{"compound": "PtAu", "space_group": "R-3m", "method": "optB88-vdW", "density of electronic states g(E) within roughly 0.2 eV on either side of the Fermi level [states/eV per atom]": 0.581, "Fermi-surface average of vF [10⁵ m/s]": 6.382}
{"compound": "A15 Cr3Si", "method": "SCAN", "density of electronic states g(E) within roughly 0.2 eV on either side of the Fermi level [states/eV per atom]": 0.646}
{"compound": "Nb2SSeTe2", "space_group": "P3m1", "method": "rev-vdW-DF2", "density of electronic states g(E) within roughly 0.2 eV on either side of the Fermi level [states/eV per atom]": 1.172}
{"compound": "CoNi3Al4", "space_group": "Im-3m", "system": "(001) biaxial strain, ε = +1%", "method": "DFT-r2SCAN", "density of electronic states g(E) within roughly 0.2 eV on either side of the Fermi level [states/eV per atom]": 0.353, "spin polarization around the Fermi energy [%]": -14.94, "maximum site-projected spin moment [μB]": 1.204}
{"compound": "LaAuGe", "space_group": "P63mc", "method": "DFT-PBEsol", "remark": "doubtful", "density of electronic states g(E) within roughly 0.2 eV on either side of the Fermi level [states/eV per atom]": 0.190}
{"compound": "MnFe4", "space_group": "I4/mmm", "system": "-1% biaxial strain in the (001) plane", "method": "SCAN", "density of electronic states g(E) within roughly 0.2 eV on either side of the Fermi level [states/eV per atom]": 0.857, "spin polarization around the Fermi energy [%]": -34.61, "maximum site-projected spin moment [μB]": 2.895}
{"compound": "SnSi2CGe2", "space_group": "I-4m2", "system": "(001) biaxial strain, ε = -1.6%", "method": "DFT-PBEsol", "remark": "doubtful", "density of electronic states g(E) within roughly 0.2 eV on either side of the Fermi level [states/eV per atom]": 0.310, "strain energy per atom [meV per atom]": 2.762}
{"compound": "Mo2NbN3", "space_group": "P-6", "method": "DFT-r2SCAN", "density of electronic states g(E) within roughly 0.2 eV on either side of the Fermi level [states/eV per atom]": 0.759}
{"compound": "Na2Re2AsP", "space_group": "P4mm", "system": "(001) biaxial strain, ε = +3%", "method": "DFT-PBE", "density of electronic states g(E) within roughly 0.2 eV on either side of the Fermi level [states/eV per atom]": 0.588, "strain energy per atom [meV per atom]": 18.89, "⟨σ∥⟩ (tension positive) [GPa]": 5.167}
{"compound": "CuInBr4", "space_group": "P3m1", "method": "optB88-vdW", "density of electronic states g(E) within roughly 0.2 eV on either side of the Fermi level [states/eV per atom]": 1.129, "maximum site-projected spin moment [μB]": 0.005}
{"compound": "LaRe2SiC", "space_group": "Cmcm", "method": "DFT-PBE", "density of electronic states g(E) within roughly 0.2 eV on either side of the Fermi level [states/eV per atom]": 0.476}
{"compound": "Pt2PdNiSi4", "space_group": "Pm", "system": "under 5 GPa", "method": "DFT (LDA)", "density of electronic states g(E) within roughly 0.2 eV on either side of the Fermi level [states/eV per atom]": 0.287}